Computed values

formula; symmetry; system; method; result
La2Pt3NiIn2; P3m1, #156; -; r2SCAN meta-GGA; "a-axis lattice constant 4.591 Å; lattice constant c 9.544 Å; ρ_calc 10.97 g/cm^3; mean nearest-neighbour distance 2.775 Å; minimum nearest-neighbour distance 2.681 Å"
ZrMoSeTe3; P3m1, #156; -; r2SCAN+rVV10; "a-axis lattice constant 3.678 Å; lattice constant c 13.83 Å"
Hg3ZnSTe3; R3m, #160; -; r2SCAN meta-GGA; "a-axis lattice constant 8.906 Å; lattice constant c 10.89 Å"
ordered Sn0.25Si0.75; P3m1, #156; -; r2SCAN meta-GGA; "a-axis lattice constant 4.028 Å; lattice constant c 13.39 Å"
Mn3PtN; P-4m2, #115; -; DFT (PBEsol); "a-axis lattice constant 3.848 Å; lattice constant c 3.808 Å"
Rh3CrAs4; Pm; -; DFT (PBEsol); "a-axis lattice constant 5.530 Å; b lattice parameter 3.573 Å; lattice constant c 6.070 Å; ρ_calc 9.143 g/cm^3; mean nearest-neighbour distance 2.422 Å; mean bond length at the Cr site for 10-fold coordination 2.641 Å"
Mg3CdTe4; P-4m2; Cl substituting for Te (next to 2 Cd and 2 Mg), 1 in 16; r2SCAN meta-GGA; "a-axis lattice constant 4.571 Å; lattice constant c 13.05 Å; avg. dopant–NN distance (4 neighbors) 2.821 Å; lattice volume change on a per-atom basis -0.147 %"
V3AsN; Cmcm, #63; C substitutional on N, on 1 of 6 sublattice sites; r2SCAN meta-GGA; "a-axis lattice constant 3.138 Å; b lattice parameter 10.02 Å; lattice constant c 7.547 Å; avg. dopant–NN distance (6 neighbors) 2.002 Å; lattice volume change on a per-atom basis 0.243 %"
BeCdGe2P4; I-4, #82; Cu substitutional on Cd, on 1 of 5 sublattice sites; r2SCAN meta-GGA; "a-axis lattice constant 5.399 Å; lattice constant c 10.70 Å; avg. dopant–NN distance (4 neighbors) 2.266 Å; lattice volume change on a per-atom basis -1.947 %"
In2Al3P4Sb; Cm; -; r2SCAN meta-GGA; "a-axis lattice constant 13.44 Å; b lattice parameter 4.091 Å; lattice constant c 9.989 Å"
Hf2Zr3C2N3; R3m, #160; -; r2SCAN meta-GGA; "a-axis lattice constant 3.263 Å; lattice constant c 39.98 Å"
Hf2ZrSnSe8; P3m1, #156; Sb substitutional on Se (site 2 of 8), on 1 of 24 sublattice sites; r2SCAN+D3(BJ); "a-axis lattice constant 3.788 Å; lattice constant c 24.54 Å; avg. dopant–NN distance (3 neighbors) 2.919 Å; lattice volume change on a per-atom basis -0.645 %"